Computed values

crystal	space group	functional	remark	result
AgAlSeS	I212121	vdW-DF-cx	-	atomic volume 22.9 Å3/atom
ordered W0.75Mo0.25O3	P4/mmm, tetragonal	DFT (PBE)	doubtful: the gap is so narrow that the bands may be inverted	directionally averaged hole effective mass (harmonic mean) 1.693 m_0